Calculated properties

When a vacancy of Hf in HfSiO4 (space group I41/amd) (in its lowest form at each charge) is calculated with HSE06 (remark: a doubtful state; not checked against measurements), the (2−/4−) defect level above the top of the valence band is 2.14 eV.
When Si-site Sc in β-silicon nitride is calculated with r²SCAN with HSE06 band edges (remark: less sure for a partly filled d or f shell; a charge may not be stable; the carriers may be the host's own; the host's gap may be too narrow; this method missed its lab check), the (−/2−) defect level above the top of the valence band is 5.76 eV and the (−/2−) defect level below the bottom of the conduction band is 0.01 eV.
We ran r²SCAN with HSE06 band edges on Zr-site Ni in t-zirconium oxide (remark: less sure for a partly filled d or f shell; the host's gap may be too narrow; this method missed its lab check) and found that its (4+/−) defect level above the top of the valence band is 1.55 eV, its (4+/−) defect level below the bottom of the conduction band is 4.16 eV, its (−/2−) defect level above the top of the valence band is 2.31 eV, its (−/2−) defect level below the bottom of the conduction band is 3.40 eV, its (2−/3−) defect level above the top of the valence band is 4.84 eV and its (2−/3−) defect level below the bottom of the conduction band is 0.87 eV.
We ran rev-vdW-DF2 on N_S defect in a free-standing 1T-ZrS$_{2}$ monolayer (remark: a shallow level, mostly set by the cell's size; depends on the cell's size; one charge is never the lowest in HSE06 (negative U); such values missed their lab check) and found that its (0/−) defect level above the top of the valence band is 0.18 eV, its (0/−) defect level below the bottom of the conduction band is 0.96 eV and its defect level ε(0/-1) with respect to the vacuum level is -6.42 eV.
We ran DD-RSH-CAM on an interstitial Ni atom in 2H-tungsten disulphide (space group P6$_{3}$/mmc) (remark: a lower state may be missing; less sure for a partly filled d or f shell; this method missed its lab check) and found that its (+/0) defect level above the top of the valence band is 1.56 eV and its (+/0) defect level below the bottom of the conduction band is 0.06 eV.
When an added Cu atom in a-Sc$_{2}$O$_{3}$ (average of the lowest-energy sites of the cells) is calculated with r2SCAN (remark: not checked against measurements; a learned potential made the glass), the (2+/+) defect level above the top of the valence band is 1.54 eV and the (+/−) defect level above the top of the valence band is 3.45 eV.
When As-site Cl in zinc-blende gallium(III) arsenide (most favourable atomic arrangement for each defect charge) is calculated with r2SCAN, the (2+/0) defect level above the top of the valence band is 0.86 eV, the dε(+2/0)/dP, referenced to the VBM is -33 meV/GPa and the d(E$_{C}$ − E$_{T}$)/dp, +2/0 level is 143 meV/GPa.
We ran r2SCAN on a pair made of Hf-site Si and O-site C in ferroelectric orthorhombic hafnium dioxide (most favourable atomic arrangement for each defect charge) (remark: its two charges lie on unlike sites or axes; not checked against measurements) and found that its (2+/+) defect level above the top of the valence band is 2.26 eV, its dε(+2/+1)/dP, referenced to the VBM is -5 meV/GPa and its d(E$_{C}$ − E$_{T}$)/dp, +2/+1 level is 16 meV/GPa.